First-principles data

crystal	space group	case	theory	remark	result
B2 Ta3	P4/mbm, no. 127	interstitial F atom	r2SCAN meta-GGA	-	E_bind (single F interstitial) -1.31 eV; volume occupied by a single inserted F atom 11.1 Å3; change in total magnetic moment of the cell on adding one F atom 0.00 μB
Zn4TeSe3	R3m	interstitial F	r²SCAN+rVV10	-	E_bind (single F interstitial) 2.17 eV; volume occupied by a single inserted F atom 1.7 Å3; change in total magnetic moment of the cell on adding one F atom 0.00 μB
Ba3 Nb16 O23	Cmmm, no. 65	interstitial F atom	r2SCAN meta-GGA	-	E_bind (single F interstitial) 1.87 eV; volume occupied by a single inserted F atom 11.1 Å3; change in total magnetic moment of the cell on adding one F atom 0.00 μB
trinickel boride (Ni₃B)	Pnma, no. 62	interstitial F atom	r2SCAN meta-GGA	-	E_bind (single F interstitial) -1.09 eV; volume occupied by a single inserted F atom 11.8 Å3; change in total magnetic moment of the cell on adding one F atom 1.14 μB
Mn5Si3-type pentaniobium trisilicide	-	interstitial F atom	r2SCAN meta-GGA	-	E_bind (single F interstitial) 2.47 eV; volume occupied by a single inserted F atom 5.4 Å3; change in total magnetic moment of the cell on adding one F atom 0.00 μB
Al6 Fe1	Cmcm, no. 63	interstitial F atom	r2SCAN meta-GGA	-	E_bind (single F interstitial) 2.85 eV; volume occupied by a single inserted F atom 9.1 Å3; change in total magnetic moment of the cell on adding one F atom 0.00 μB
Cu4 Gd1 Si4 Zr1	P4/mmm, no. 123	interstitial F atom	r2SCAN meta-GGA	with the framework broken	E_bind (single F interstitial) 0.82 eV
alpha-dicobalt silicide	-	interstitial F atom	r2SCAN meta-GGA	-	E_bind (single F interstitial) -1.10 eV; volume occupied by a single inserted F atom 16.1 Å3; change in total magnetic moment of the cell on adding one F atom 1.83 μB
ditungsten trinitride (W₂N₃)	Cm, no. 8	interstitial F atom	r2SCAN meta-GGA	-	E_bind (single F interstitial) -1.31 eV; volume occupied by a single inserted F atom 9.3 Å3; change in total magnetic moment of the cell on adding one F atom 0.00 μB
Ta4AlC3	P63/mmc	interstitial F	r2SCAN meta-GGA	-	E_bind (single F interstitial) 2.39 eV; volume occupied by a single inserted F atom 5.6 Å3; change in total magnetic moment of the cell on adding one F atom 0.00 μB
HgCdTeSe	R3m	interstitial F	r²SCAN+rVV10	-	E_bind (single F interstitial) 2.49 eV; volume occupied by a single inserted F atom -2.9 Å3; change in total magnetic moment of the cell on adding one F atom 0.00 μB
Heusler Co₂MnSn	-	interstitial F atom	r2SCAN meta-GGA	with a doubt in its output	E_bind (single F interstitial) -0.53 eV
C3 Si1 Zr4	P6₃/mmc, no. 194	interstitial F atom	DFT-LDA	-	E_bind (single F interstitial) 3.73 eV; volume occupied by a single inserted F atom 8.7 Å3; change in total magnetic moment of the cell on adding one F atom 0.00 μB
In2 Sc3 Te6	C2/m, no. 12	interstitial F atom	r²SCAN+rVV10	-	E_bind (single F interstitial) 3.11 eV; volume occupied by a single inserted F atom 19.3 Å3; change in total magnetic moment of the cell on adding one F atom 0.00 μB
Gd2 O15 W4	P2₁/c, no. 14	interstitial F atom	r2SCAN meta-GGA	-	E_bind (single F interstitial) 0.90 eV; volume occupied by a single inserted F atom -3.4 Å3; change in total magnetic moment of the cell on adding one F atom 1 μB
Co7 Ni3	Amm2, no. 38	interstitial F atom	r2SCAN meta-GGA	-	E_bind (single F interstitial) -0.66 eV; volume occupied by a single inserted F atom 13.9 Å3; change in total magnetic moment of the cell on adding one F atom 0.96 μB